Within DD-PBE0 on HSE06 geometries, a Cu_{Hf} center in baddeleyite-type HfO₂ (charge -2, spin 1/2, about C1 symmetry, nucleus: Hf with 7 O at 1.99 to 2.27 Å, 3.73 Å from the atom with the most spin) (remark: hardly checked against measurements for such a metal; the isotropic part lacks core polarization) is found to have a ¹⁷⁷Hf Fermi contact hyperfine interaction of 6.32 MHz and a ¹⁷⁷Hf dipolar HFC A_dip (A∥ = A_iso + 2A_dip) of 0.63 MHz.